First-principles data

Ir<sub>3</sub>Lu<sub>2</sub>Si<sub>5</sub> [#72], r²SCAN meta-GGA geometry, axes labelled b, a, c from longest to shortest | r2SCAN | v<sub>F</sub> (Fermi-surface average) 4.03 ×10⁵ m/s
[CeF(H2O)7]³⁺(aq), square antiprism, S = 0 | B3LYP-D4/C-PCM with 12 explicit outer waters | av. Ce–F bond distance 2.071 Å | mean Ce–O(aqua) distance 2.462 Å | number of hydrogen bonds donated to outer-sphere water molecules 12 | no. of H-bonds accepted from outer H₂O 1
wurtzite Al<sub>0.67</sub>Sc<sub>0.33</sub>N containing 16.7 at.% gadolinium relative to total cations, 0 GPa, Al<sub>24</sub>Sc<sub>16</sub>Gd<sub>8</sub>N<sub>48</sub> quasirandom supercell, single configuration | r2SCAN+rVV10 (remark: the same calculation in HSE06 missed its lab check; 4f levels left out) | calculated band gap E<sub>g</sub> (counting any defect levels) 3.02 eV
InGaZnO4 [P2/m], Zn on In's site, with its cations ordered, in its lowest form at each charge | HSEsol (remark: not checked against measurements) | (0/+1) thermodynamic transition level above the valence band edge 0.06 eV | ∂(ε(+1/0) − E<sub>VBM</sub>)/∂P -13 meV/GPa | pressure coefficient of the energy separation from the (+1/0) level up to the CBM 36 meV/GPa
O-covered Ru(10-10) at a coverage of 8.7 O atoms/nm², starting from the clean surface, reaction 1/2 O2(g) → O(surface), 0.92 nm^2 surface supercell | rev-vdW-DF2//r2SCAN+rVV10 (remark: r2SCAN+rVV10 missed its lab check; r2SCAN+rVV10's magnetism here may be an artefact) | average ΔE of reaction over the coverage range from zero to the present coverage -2.76 eV | mean reaction energy between 6.5 nm⁻² and this coverage -2.61 eV
bare W(110), reaction [CH2O]* + HfCp2Me2 → Me* + [CH2O]Hf(C5H5)2Me* (HfCp2Me2 = bis(cyclopentadienyl)dimethylhafnium) at a full inhibitor layer of trimethoxy(propyl)silane (bound by Si(nPr)(OMe)3 → SiC5H13O2* + CH2O* + ½ H2; 2.0 per nm²), 1.48 nm² cell | r2SCAN+rVV10 (remark: not checked against measurements; an unconfirmed saddle) | transition-state energy relative to the separated reactants 0.69 eV | E<sub>a</sub> from the adsorbed state 1.50 eV
a free-standing (100) film of 6 cation layers cut from monoclinic (P21/c) ZrO2, with 1 H2O taken up on each face per 28 Å² cell | PBEsol on r2SCAN+rVV10 geometries (remark: not checked against measurements; sensitive to the arrangement of H) | abs. face-to-face vacuum-level offset 0.00 eV
amorphous Ga-Zn-O with Ga:Zn = 1:2, O atom (bonded to 1 Ga and 2 Zn at 1.80 to 1.93 Å), sample 2, generated by quenching, no defect introduced | LAK on r2SCAN geometries (remark: such values missed their lab check; a learned potential made the glass) | ¹⁷O quadrupole coupling constant (C_Q) 3.73 MHz